At the r²SCAN+rVV10 level, Ni3Sn4(100) with a LaB6(111) overlayer shows a shortest interfacial contact distance of 1.95 angstrom.
At the DFT-r2SCAN level, tetragonal LiPd4Cd8 intermetallic in I4/mmm shows a V/N of 19.6 A^3/atom.
At the r²SCAN+rVV10 level, rock-salt PbTe in Fm-3m shows a B0 of 45 GPa. Experiment gives it a bulk modulus of 41.3 GPa (cubic, from single-crystal elastic constants).
At the r²SCAN with hybrid band edges level, a-Nb0.6Si0.4O2.3 in contact with 4H-SiC (remark: a learned potential made the glass) shows a ΔEv (barrier for holes from 4H-SiC into Nb0.6Si0.4O2.3) of 2.66 eV.
At the r²SCAN+rVV10 with HSE06 band edges level, P21 HfZrO4(10-2) [ferroelectric hafnia (210)] on Pnna BiTaO4(010) shows a VBO (HfZrO4 relative to BiTaO4) of -0.274 eV and a CBO (HfZrO4 relative to BiTaO4) of 1.23 eV.
At the r²SCAN+rVV10 level, Cu(111) with a LiZn(100) overlayer, fit 3 shows an ideal work of separation of 2.26 J/m2, a shortest interfacial contact distance of 2.39 angstrom and a work function of LiZn minus that of Cu of -1.61 eV.
At the r²SCAN+rVV10 level, Tm(0001) with a Pt(111) overlayer shows an ideal work of separation of 5.48 J/m2, a shortest interfacial contact distance of 2.59 angstrom and a work function of Pt minus that of Tm of 2.32 eV.
At the r²SCAN+rVV10 level, Fm-3m Ir(110) on F-43m BP(110) (remark: this method failed a lab check: work of separation) shows an ideal work of separation of 4.07 J/m2.